compound; system; functional; remark; isotropic ¹⁷O hyperfine coupling [MHz]; principal ¹⁷O hyperfine value (smallest in size) [MHz]; principal ¹⁷O hyperfine value (middle in size) [MHz]; principal ¹⁷O hyperfine value (largest in size) [MHz]
amorphous InGaZnO4; "O atom (neighbours Zn at 1.89 Å (which has 3 O), In at 2.04 Å (6 O), In at 2.13 Å (5 O); 3.41 Å from the defect) at an O vacancy holding one H (charge 0; as H on metal; the missing O was bonded to 1 In, 1 Ga and 1 Zn; nearest metals In at 1.9 Å, Zn at 2.0 Å, Ga at 2.3 Å, In at 2.8 Å and In at 3.5 Å)"; DFT (r2SCAN); "not checked against measurements; a learned potential made the glass; it may ionize in a larger cell; this form is never the stable one in HSE06"; -60.5; -52.7; -53.2; -75.6